Simulation summary

Within PBE0-D3(BJ), the gas-phase reaction Sc(OMe)3 + H2O → Sc(OH)(OMe)2 + MeOH (remark: not checked against measurements) is found to have a reaction entropy at 298 K and 1 bar of 23 J/(mol K).
Within ωB97X-D3(BJ), the formation of RhH(Me-amd)(CH3)(CO) from Rh(Me-amd)(CO) and CH4 by gas-phase oxidative addition (Me-amd: N,N'-dimethylacetamidinate) is found to have a reaction entropy at 298 K and 1 bar of -131.6 J/(mol K) and a zero-point contribution to the reaction enthalpy of -0.8 kJ/mol.
Within ωB97X-D3(BJ), the gas-phase ligand-exchange reaction WH3Cl2 + SiH4 → WH4Cl + SiH3Cl is found to have a reaction entropy at 298 K and 1 bar of 18.4 J/(mol K) and a zero-point contribution to the reaction enthalpy of -0.5 kJ/mol.
the protonolysis reaction RuF5 + HN(CH3)2 → Ru(N(CH3)2)F4 + HF in the gas phase was studied in ωB97X-D3(BJ), where its reaction entropy at 298 K and 1 bar equals -31.3 J/(mol K) and its zero-point contribution to the reaction enthalpy equals -7.5 kJ/mol.
Within ωB97X-D3(BJ), the gas-phase protolysis CoCl2 + (CH3)2NNH2 → Co(CH3N(CH3)NH)Cl + HCl is found to have a reaction entropy at 298 K and 1 bar of 0.0 J/(mol K) and a zero-point contribution to the reaction enthalpy of -15.7 kJ/mol.
Within ωB97X-D3(BJ), the gas-phase oxidative addition Rh(EtCp) + SiHCl3 → RhH(SiCl3)(EtCp) (remark: an atom bridges the metal and another atom in the product) is found to have a reaction entropy at 298 K and 1 bar of -194.6 J/(mol K) and a zero-point contribution to the reaction enthalpy of 4.9 kJ/mol.
the gas-phase ligand-exchange reaction PtCl2(CO)2 + SiF4 → PtClF(CO)2 + SiClF3 was studied in ωB97X-D3(BJ), where its reaction entropy at 298 K and 1 bar equals 19.4 J/(mol K) and its zero-point contribution to the reaction enthalpy equals -1.0 kJ/mol.
Within ωB97X-D3(BJ), the gas-phase ligand-exchange reaction AlF3 + GeH4 → AlHF2 + GeH3F is found to have a reaction entropy at 298 K and 1 bar of 21.8 J/(mol K) and a zero-point contribution to the reaction enthalpy of -0.7 kJ/mol.
the gas-phase proton-transfer reaction Hf(CH3O)3I + HI → Hf(CH3O)2I2 + CH3OH was studied in ωB97X-D3(BJ), where its reaction entropy at 298 K and 1 bar equals 8.8 J/(mol K) and its zero-point contribution to the reaction enthalpy equals 14.1 kJ/mol.
Within ωB97X-D3(BJ), the gas-phase ligand-exchange reaction IrCl3 + SiH2Cl2 → IrHCl2 + SiHCl3 is found to have a reaction entropy at 298 K and 1 bar of -5.8 J/(mol K) and a zero-point contribution to the reaction enthalpy of -1.9 kJ/mol.
Within ωB97X-D3(BJ), the gas-phase protolysis TaH3Cp2 + N2H4 → TaH3(NH2NH)Cp + CpH is found to have a reaction entropy at 298 K and 1 bar of 24.8 J/(mol K) and a zero-point contribution to the reaction enthalpy of -8.8 kJ/mol.
the gas-phase ligand-exchange reaction TaH(CH3)2Cl2 + AlH3 → TaH2(CH3)Cl2 + AlH2(CH3) was studied in ωB97X-D3(BJ), where its reaction entropy at 298 K and 1 bar equals 25.3 J/(mol K) and its zero-point contribution to the reaction enthalpy equals 3.7 kJ/mol.
Within ωB97X-D3(BJ), the gas-phase protolysis MoF5 + CH3CH(CH3)OH → Mo(CH3CH(CH3)O)F4 + HF is found to have a reaction entropy at 298 K and 1 bar of -35.1 J/(mol K) and a zero-point contribution to the reaction enthalpy of -5.4 kJ/mol.
Within ωB97X-D3(BJ), the gas-phase proton-transfer reaction WO(NH2)Cl3 + NH3 → WO(NH2)2Cl2 + HCl is found to have a reaction entropy at 298 K and 1 bar of -15.8 J/(mol K) and a zero-point contribution to the reaction enthalpy of -3.3 kJ/mol.
the oxidative addition Pt(CH3)2(CO)2(g) + H2O(g) → PtH(CH3)2(OH)(CO)2(g) was studied in ωB97X-D3(BJ) (remark: the path may end in a higher isomer of the product), where its reaction entropy at 298 K and 1 bar equals -143.0 J/(mol K) and its zero-point contribution to the reaction enthalpy equals 5.0 kJ/mol.
the gas-phase protolysis Pt(MeCp)(CH3)3 + (CH3)2NNH2 → Pt(CH3N(CH3)NH)(MeCp)(CH3)2 + CH4 was studied in ωB97X-D3(BJ), where its reaction entropy at 298 K and 1 bar equals -56.3 J/(mol K) and its zero-point contribution to the reaction enthalpy equals -4.5 kJ/mol.
Within ωB97X-D3(BJ), the gas-phase ligand exchange Ru(dmpd)2 + AlCl3 → Ru(dmpd)Cl + Al(dmpd)Cl2 (dmpd: 2,4-dimethylpentadienyl) is found to have a reaction entropy at 298 K and 1 bar of 59.4 J/(mol K) and a zero-point contribution to the reaction enthalpy of -6.5 kJ/mol.
the gas-phase ligand metathesis Ti(CH3CH(CH3)O)4 + BH3 → TiH(CH3CH(CH3)O)3 + BH2OCH(CH3)2 was studied in ωB97X-D3(BJ), where its reaction entropy at 298 K and 1 bar equals 38.3 J/(mol K) and its zero-point contribution to the reaction enthalpy equals 6.5 kJ/mol.
Within ωB97X-D3(BJ), the gas-phase reaction SiCl(CH3)3 + Si(NH2)(OSiH3)3 → Si(CH3)3(NH2) + SiCl(OSiH3)3 (second reactant: a molecular model of an amino group on oxide; surface modeled: silicon oxynitride) is found to have a reaction entropy at 298 K and 1 bar of 9.6 J/(mol K).
the gas-phase protolysis TaBr5 + (CH3)3CNH2 → Ta((CH3)3CNH)Br4 + HBr was studied in ωB97X-D3(BJ), where its reaction entropy at 298 K and 1 bar equals -15.8 J/(mol K) and its zero-point contribution to the reaction enthalpy equals -13.4 kJ/mol.
the gas-phase proton-transfer reaction Ta(CH3)3Cl2 + CH3CH2OH → Ta(CH3CH2O)(CH3)2Cl2 + CH4 was studied in ωB97X-D3(BJ), where its reaction entropy at 298 K and 1 bar equals -23.3 J/(mol K) and its zero-point contribution to the reaction enthalpy equals 2.2 kJ/mol.
Within ωB97X-D3(BJ), the gas-phase proton-transfer reaction SiF(NH2)3 + NH3 → Si(NH2)4 + HF is found to have a reaction entropy at 298 K and 1 bar of -26.5 J/(mol K) and a zero-point contribution to the reaction enthalpy of -2.1 kJ/mol.
Within ωB97X-D3(BJ), the gas-phase reaction Mo(MeCp)(CO)(NO) + Si(NH2)(OSiH3)3 → MoH(NHSi(OSiH3)3)(MeCp)(CO)(NO) (second reactant: a molecular model of an amino group on oxide; surface modeled: silicon oxynitride) (remark: the path may end in a higher isomer of the product) is found to have a reaction entropy at 298 K and 1 bar of -223.5 J/(mol K) and a zero-point contribution to the reaction enthalpy of -0.7 kJ/mol.
Within ωB97X-D3(BJ) (ωB97X-V for some structures), the gas-phase protolysis Ru(Me-amd)2(CO)2 + CH3CH(CH3)OH → Ru(CH3CH(CH3)O)(Me-amd)(CO)2 + HMe-amd (HMe-amd: N,N'-dimethylacetamidine, Me-amd: N,N'-dimethylacetamidinate) is found to have a reaction entropy at 298 K and 1 bar of 11.7 J/(mol K) and a zero-point contribution to the reaction enthalpy of -0.6 kJ/mol.